We ran r2SCAN+rVV10 on the etch step (*CH2)2(*O)SiF + HF(g) + NH3(g) → (*CH2)2SiF2 + *OH + NH3(g) (HF breaking the Si-O back bond, with NH3 as the proton's relay; CH2 in place of two of the site's O neighbours) on α-cristobalite SiO2(101) surface with 4.9 single silanols/nm² (1.63 nm² cell) (remark: this method missed its lab check on barriers) and found that its activation barrier (from the adsorbed state) is 1.63 eV, its transition-state energy (relative to the separated reactants) is 0.08 eV and its reverse barrier (from the adsorbed products) is 0.68 eV.